Calculated properties

When a film, in (110) orientation, of Rh1 Ru1 Ti1 Zn1 (thickness ≈ 8 Å, Ni substituted for the outermost Rh) is calculated with HSE06 (remark: doubtful), the density of states N(E) averaged over approximately EF ± 0.2 eV is 0.452 states/eV per atom. When the (001) facet of Co1 Si2 Zr3 [Pnma] (10.3-Å-thick slab) is calculated with PBEsol, the density of states N(E) averaged over approximately EF ± 0.2 eV is 0.840 states/eV per atom. When a sheet of HfZrS3Te [Pm] (1 layer) is calculated with rev-vdW-DF2, the density of states N(E) averaged over approximately EF ± 0.2 eV is 0.195 states/eV per atom. We ran r2SCAN+D3(BJ) on a 2D form of Nb1 Se6 Zr2 [C2/m] (1-layer slab) and found that its density of states N(E) averaged over approximately EF ± 0.2 eV is 0.362 states/eV per atom. We ran mBEEF on the (11-20) facet of Hf1 P2 Y1 [R-3m] (7.6-Å-thick slab) and found that its density of states N(E) averaged over approximately EF ± 0.2 eV is 0.396 states/eV per atom. We ran r2SCAN+D3(BJ) on N2 Ti1 W1 [P3m1] and found that its density of states N(E) averaged over approximately EF ± 0.2 eV is 0.600 states/eV per atom. We ran r2SCAN+rVV10 on the (100) facet of Ca2 Mg1 Ni2 [Immm] (8.3-Å-thick slab) and found that its density of states N(E) averaged over approximately EF ± 0.2 eV is 0.598 states/eV per atom. When the (11-20) facet of C1 Cl1 Gd2 [R-3m] (3.6-Å-thick slab) is calculated with HSE06, the density of states N(E) averaged over approximately EF ± 0.2 eV is 0.480 states/eV per atom, the spin polarisation near the Fermi level is 88.47 % and the largest on-site spin moment is 7.000 Bohr magnetons. We ran HSE06 on the (010) facet of C1 Ge3 Si3 Sn1 [Amm2] (8.2-Å-thick slab) and found that its density of states N(E) averaged over approximately EF ± 0.2 eV is 0.297 states/eV per atom. When the (11-20) facet of Co1 Mo2 Ni1 Si2 [R3m] (7.7-Å-thick slab) is calculated with LDA, the density of states N(E) averaged over approximately EF ± 0.2 eV is 0.946 states/eV per atom. We ran LDA on the (001) facet of Ge1 Sc1 Zr1 [P4/nmm] (7.5-Å-thick slab) and found that its density of states N(E) averaged over approximately EF ± 0.2 eV is 0.676 states/eV per atom. When the (001) facet of As1 Pd4 [P-421c] (11.3-Å-thick slab) is calculated with r2SCAN+SOC, the density of states N(E) averaged over approximately EF ± 0.2 eV is 0.589 states/eV per atom. When a film, in (110) orientation, of Nb1 Pd2 (thickness ≈ 9 Å, Hf substituted for the outermost Nb) is calculated with PBEsol, the density of states N(E) averaged over approximately EF ± 0.2 eV is 0.611 states/eV per atom. When the (010) facet of C5 Hf6 O1 [C2/m] (4.9-Å-thick slab) is calculated with HSE06, the density of states N(E) averaged over approximately EF ± 0.2 eV is 0.443 states/eV per atom. When the (001) surface of Fe4B3 [C2/c] (3.7 Å film) is calculated with r2SCAN, the density of states N(E) averaged over approximately EF ± 0.2 eV is 0.428 states/eV per atom, the spin polarisation near the Fermi level is -10.26 % and the largest on-site spin moment is 2.756 Bohr magnetons. When a film, in (100) orientation, of Cu1 Fe1 Pd2 (~8 Å slab cut parallel to {110} of the tetragonal parent structure, with Ni occupying the outermost Cu sites) is calculated with HISS (remark: doubtful: the cells may be in different spin or electronic states, so their differences needn't come from the stated change), the density of states N(E) averaged over approximately EF ± 0.2 eV is 0.212 states/eV per atom, the spin polarisation near the Fermi level is -2.41 % and the largest on-site spin moment is 3.615 Bohr magnetons. We ran r2SCAN on the (100) surface of MnCoSn4 [I422] (9.6 Å film) and found that its density of states N(E) averaged over approximately EF ± 0.2 eV is 0.606 states/eV per atom, its spin polarisation near the Fermi level is -23.99 % and its largest on-site spin moment is 4.039 Bohr magnetons. When AuAsTe [P-1] is calculated with HSE06, the density of states N(E) averaged over approximately EF ± 0.2 eV is 0.267 states/eV per atom. When the (010) facet of Al1 Ir1 La1 [Pnma] (6.4-Å-thick slab) is calculated with PBEsol, the density of states N(E) averaged over approximately EF ± 0.2 eV is 0.601 states/eV per atom. When the (10-10) surface of Ti3Ir2Ge3 [P-62m] (18.3 Å film) is calculated with r2SCAN+SOC, the density of states N(E) averaged over approximately EF ± 0.2 eV is 0.724 states/eV per atom. We ran r2SCAN on the (010) facet of Ba1 Ga2 Mg5 [Immm] (12.2-Å-thick slab) (remark: doubtful) and found that its density of states N(E) averaged over approximately EF ± 0.2 eV is 0.442 states/eV per atom. We ran BEEF-vdW on the (100) facet of Rh2 Ta1 [Cmmm] (3.9-Å-thick slab) and found that its density of states N(E) averaged over approximately EF ± 0.2 eV is 0.833 states/eV per atom. We ran LDA on the (100) facet of Sb2 Sc2 Y1 Zr1 [I4mm] (8.3-Å-thick slab) and found that its density of states N(E) averaged over approximately EF ± 0.2 eV is 1.287 states/eV per atom. We ran HSE06 on Hf2 Si2 Ti1 [P4/mbm] and found that its density of states N(E) averaged over approximately EF ± 0.2 eV is 0.526 states/eV per atom. We ran OFR2 on ordered InP0.25As0.75 [R-3m] and found that its density of states N(E) averaged over approximately EF ± 0.2 eV is 0.567 states/eV per atom. When Au1 In2 Pd1 [P-3m1] is calculated with PBEsol, the density of states N(E) averaged over approximately EF ± 0.2 eV is 0.406 states/eV per atom, the average Fermi velocity is 9.435 10⁵ m/s, the Voigt–Reuss–Hill shear modulus is 15.50 GPa, the E_Hill is 44.21 GPa, the C11 is 104.7 GPa and the C12 is 99.66 GPa. When Hf1 Mo2 Ta6 [C2/m] is calculated with r2SCAN+SOC, the density of states N(E) averaged over approximately EF ± 0.2 eV is 0.945 states/eV per atom. We ran r2SCAN on LaRuGe3 [I4mm] and found that its density of states N(E) averaged over approximately EF ± 0.2 eV is 0.376 states/eV per atom. We ran HSE06 on the (11-20) facet of Ga1 Rh1 Sr2 [R3m] (6.4-Å-thick slab) and found that its density of states N(E) averaged over approximately EF ± 0.2 eV is 0.646 states/eV per atom. When a film, in (001) orientation, of Ga3 Mg2 Pd2 (~12 Å thick, indexed on the ordered crystal's axes) is calculated with PBEsol, the density of states N(E) averaged over approximately EF ± 0.2 eV is 0.359 states/eV per atom. We ran HISS on the (001) facet of B4 Ba1 Pt4 [I4/m] (3.5-Å-thick slab) and found that its density of states N(E) averaged over approximately EF ± 0.2 eV is 0.269 states/eV per atom. We ran HSE06 on Ir1 Pt1 Si2 Y1 [P4/nmm] and found that its density of states N(E) averaged over approximately EF ± 0.2 eV is 0.252 states/eV per atom.